Calculated properties

We ran binary-encounter-Bethe (BEB) theory on G0W0 levels//ωB97X-D3(BJ) on gaseous OsF3 (name: osmium trifluoride) (remark: not checked against measurements) and found that its total electron ionization cross section at 70 eV is 8.46 Å², its total electron ionization cross section at 100 eV is 8.82 Å², its total electron ionization cross section at 200 eV is 7.85 Å², its total electron ionization cross section at 500 eV is 5.08 Å² and its total electron ionization cross section at 1000 eV is 3.21 Å².
When the etch reaction SrF2(s) + CF3COOH(g) → SrF(CF3COO)(g) + HF(g) of SrF₂ (bulk) in Fm-3m is calculated with HSE06-D3(BJ)//r2SCAN+rVV10 (remark: only r2SCAN+rVV10 has a lab check's verdict), the energy of the overall reaction per atom removed is 3.98 eV.
We ran r2SCAN ΔSCF on HSE06 geometries on a Zr atom (bonded to 5 O at 2.09 to 2.22 Å and 1 Al at 3.03 Å; 2.0 Å from the defect's centre; 0.9 Å into the amorphous ZrO2 from the interface) at an O vacancy (charge -1; spin moment 1 μB; 0.1 Å into the amorphous Al2O3 from the interface) in a stack of amorphous ZrO2 on amorphous Al2O3 (remark: atoms' shifts narrowly missed their lab check; one small model of the interface; the mean of any spin-split line) and found that its ΔEB(Zr 3d) relative to the same atom in the defect-free system is -1.74 eV.
When regular aluminum-oxygen bond near the interface of amorphous Al₂O₃ on amorphous SiO₂ (0.1 Å into the amorphous Al2O3 from interface 2, total charge 0, reaction: Al-O + H2 → Al-H + H-O) is calculated with r²SCAN (remark: one path at one site in one model; the bonds that change differ from those named; more than one step, with one saddle converged; not checked against measurements), the relative energy of the transition state (zero: separated neutral site and H₂ gas molecule) is 2.48 eV.
When intact adsorbed HCHO on Ir(111) surface with a 1/4 ML (2×2) oxygen overlayer in fcc hollow sites (adsorbate coverage of 0.98 per nm²) is calculated with r2SCAN on r2SCAN+rVV10 geometries (remark: at best metastable, as a reacted form is lower), the work function of the adsorbate-covered surface is 5.50 eV.
We ran PBEsol on the band of the antisymmetric C-H stretch of CH3 bonded to Si (6 modes per cell) at the reacting site before the step O-SiMe3* + SiH2Cl2 → O-SiH2Cl* + SiMe3Cl (earlier: SiMe3(NMe2) binds at O-H and loses NMe2 as HNMe2) on OH-terminated α-cristobalite SiO₂(101) with 4.9 single Si-OH groups per nm² (simulation cell of 1.6 nm²) and found that its d_avg of the bonds involved in the stretching mode is 1.104 Å.
We ran HSE06 on an O atom (bonded to 1 O at 1.22 Å, 1 Hf at 2.44 Å and 1 Zr at 2.63 Å; bonded to the added O; 0.2 Å into the amorphous Al2O3 from the interface) at interstitial O (charge +2; spin moment 2 μB; 0.6 Å into the amorphous Al2O3 from the interface) in a stack of orthorhombic Hf0.5Zr0.5O2(100) on amorphous Al2O3 (remark: one small model of the interface; the alloy is an ordered stand-in; a lower structure may be missing) and found that its oxygen partial atomic charge (IAO scheme, ground state) is -0.06 e.
We ran r²SCAN on vacancy-assisted Sn migration in AlOs in Pm-3m, #221 (substitutional on the Os site, paired with an Os vacancy, chemical potentials limited by the elemental phases or spontaneous vacancy formation, competing compounds neglected) (remark: this method missed its lab check; an upper bound; diffusion in real samples may be far faster) and found that its Q with thermal equilibrium vacancies (Os-rich limit) is 4.32 eV and its Q with thermal equilibrium vacancies (Al-rich limit) is 3.43 eV.
We ran optB86b-vdW on r2SCAN geometries on vacancy-assisted Sc migration in moly disilicide (MoSi₂) in I4/mmm, #139 (substitutional on the Mo site, paired with a Mo vacancy, chemical potentials limited by the elemental phases or spontaneous vacancy formation, competing compounds neglected) (remark: the same calculation in r2SCAN missed its lab check; may not be converged with the cell's size; an upper bound; diffusion in real samples may be far faster) and found that its Q with thermal equilibrium vacancies (Mo-rich limit) is 9.32 eV and its Q with thermal equilibrium vacancies (Si-rich limit) is 7.95 eV.
We ran HISS on a complex of an O vacancy and an Y dopant on a Zr site in ordered Hf₀.₅Zr₀.₅O₂ in Pc, #7 (O site, 1 Hf + 2 Zr neighbours at a mean 2.11 Å, net moment 0 μB at charge -1 and 1 μB at charge -2, metastable form at charge -1) (remark: one charge is never the lowest (negative U); the pair isn't bound at some charges; the host also self-traps holes; such values missed their lab check) and found that its photoluminescence linewidth at 0 K for recombination of a valence-band hole with the defect in charge state -2 is 0.51 eV.
When an In atom (bonded to 5 O; to 6 O without the defect; 3.20 Å from the defect) at interstitial H (charge -1; as a hydroxyl; nearest metals Zn at 2.4 Å, In at 2.6 Å, In at 2.9 Å, In at 3.0 Å and In at 3.0 Å) in amorphous ternary oxide containing indium and zinc in a mole ratio of 5 to 1 is calculated with HSE06 on r2SCAN geometries (remark: such values missed their lab check, which had only other elements; a learned potential made the glass; the structure isn't a minimum in HSE06; it may ionize in a larger cell; metals trap two of the electrons, and in HSE06 such forms are almost never as stable as charge +1; includes a lasting rearrangement of the glass), the ¹¹⁵In quadrupolar coupling constant C_Q is 206 MHz.
When a Si vacancy with 2 added H atoms near the Si₃N₄/Si(001) interface (depth in Si = 1.2 Å, relative to interface 1) is calculated with HSE06 (remark: one site in one model), the spin-only total magnetic moment of the supercell, charge state -2 is 0.00 μB.
When the F in-diffusion saddle point at the (10-11)-oriented Ru surface (1.5 F atoms per nm², between the lowest-energy site up to 2.15 Å below the surface and the lowest-energy site 2.15–4.3 Å below it) is calculated with rev-vdW-DF2 (remark: the saddle leads to a state with a displaced host atom), the height of F relative to the top atomic plane of the clean surface is -2.89 Å, the nearest F–Ru separation is 2.02 Å and the net charge on fluorine (Bader partitioning) is -0.68 e.
We ran LAK ΔSCF on r2SCAN geometries on an In atom (with a share of the trapped electrons; neighbours O at 2.09, 2.12, 2.19 and 2.22 Å; nearest metal In at 2.87 Å; 4.29 Å from the defect) at interstitial H (charge -1; as a hydroxyl; nearest metals Zn at 2.5 Å, In at 2.8 Å, In at 3.0 Å, In at 3.1 Å and Zn at 3.2 Å) in a-InGaZnO (In:Ga:Zn = 2:1:2) (remark: not checked against measurements; a learned potential made the glass; metals trap two of the electrons, and in HSE06 such forms are almost never as stable as charge +1; without the cell's charged background, about 0.2 eV higher per unit of positive charge) and found that its indium 3d core-level binding energy minus its mean value in the film without defects is -0.52 eV.
We ran HSE06 on r2SCAN+rVV10 geometries on Al/V co-doped tetragonal ZrO₂ (P42/nmc) with 6.25% Al and 6.25% V on the cation sites (unstressed, disorder represented by a single Zr₂₈Al₂V₂O₆₄ quasirandom cell) (remark: not checked against measurements; the tetragonal cell is distorted, and is tetragonal only on average) and found that its calculated band gap (counting any defect levels) is 4.02 eV.
When perovskite BaTiO3 with 1 In for Ti and 1 Ta for Ti in 8 formula units (lowest arrangement found, stress-free, space group Cm, pseudocubic axes a ≤ b ≤ c, single domain at 0 K and fixed strain) is calculated with PBEsol (remark: the same calculation in r2SCAN+rVV10 missed its lab check; seems to include a switch that may be irreversible; the cell is polar, so this may be a frozen ferroelectric's response), the relative permittivity εr in the b direction from the D–E chord between ±1 MV/cm is 125, the ΔPb at 1 MV/cm (stiffer polarity) is 4.76 μC/cm², the stored energy density U under an electric field of 1 MV/cm in the less polarizable sense along b is 2.24 J/cm³, the field-induced polarization at 1 MV/cm along b in the softer sense is 17.16 μC/cm² and the charged energy density for a b-axis field of 1 MV/cm with the dielectrically softer polarity is 5.85 J/cm³.